Computed values

a-InGaZnO4 (cooling rate 270 K/ps), O atom (bonded to 1 Ga and 2 Zn; 2.97 Å from the defect) at an O vacancy (charge 0; the missing O was bonded to 2 Ga and 1 Zn; nearest metals Zn at 1.6 Å, Ga at 1.8 Å, Ga at 1.8 Å, Zn at 3.2 Å and In at 3.4 Å) by DFT-r2SCAN (remark: such values missed their lab check; a learned potential made the glass) => C_Q (e²qQ/h) of ¹⁷O 5.27 MHz, asymmetry parameter η of the electric field gradient tensor 0.78